Simulation summary

mTASK run on monoclinic Li2LaAlTe4 in P2/m, No. 10 finished: electron band mass = 0.49 m_0
r2SCAN meta-GGA run on tetragonal Li2TlNO4 in I-42m, No. 121 finished: electron band mass = 0.73 m_0
BLYP run on rhombohedral ScInS2 in R3m, No. 160 finished: electron band mass = 0.46 m_0
r2SCAN meta-GGA run on triclinic ordered KAgCdSe0.5S1.5 in P1, No. 1 finished: electron band mass = 0.42 m_0
DFT (PBEsol) run on rhombohedral TlBiF4 in R-3m, No. 166 finished: electron band mass = 0.56 m_0
rev-vdW-DF2 run on rhombohedral AsSeBr in R3m, No. 160 finished: electron band mass = 0.34 m_0
optB88-vdW run on ScAlO3 in R32 finished: electron band mass = 1.95 m_0
r2SCAN+D3(BJ) run on monoclinic AuAsCO in P21/m, No. 11 finished: electron band mass = 0.64 m_0
PBEsol+D3(BJ) run on orthorhombic InSbO3 in Pna21, No. 33 (remark: doubtful) finished: electron band mass = 0.95 m_0
r2SCAN meta-GGA run on orthorhombic PtSnSe in Pca21, No. 29 finished: electron band mass = 0.16 m_0
optB88-vdW run on monoclinic BaSrPdPtH8 in Cm, No. 8 finished: electron band mass = 0.33 m_0
MS1 run on orthorhombic ordered AlAs0.75Sb0.25 in Pmm2, No. 25 finished: electron band mass = 0.26 m_0